Calculated properties

When monoclinic HfSnGeSi<sub>3</sub>N<sub>8</sub> in Pm is calculated with vdW-DF (remark: doubtful: it includes the strain energy of another functional's geometry), the energy of mixing from Sn2GeSi3N8 and Hf2GeSi3N8 in the Pm structure is -2.791 meV/atom.